W$_{4}$O$_{24}$P$_{5}$ [Cc, No. 9] / r2SCAN+U / electron effective mass m*: 30.00 m_e
CdSr$_{2}$As$_{2}$ [Cmc2$_{1}$, No. 36] / r2SCAN+rVV10 / energy separation between the two highest valence bands: 0.09 eV
FeBiSe [Pbca, No. 61] / r2SCAN meta-GGA / N(E$_{F}$): 0.53 per eV per atom
CrMoSc$_{2}$ [P4mm, No. 99] / r2SCAN meta-GGA / B$_{0}$: 76 GPa